Calculated properties

Compound, Space group, Theory, Result
cubic ZnMoTi₂, Fm-3m, vdW-DF2, computed band gap 0.00 eV
Zn4Hg2Se4TeS, Cm, PET-MAD-S 1.6 (machine-learned potential), volume 25.3 Å³/atom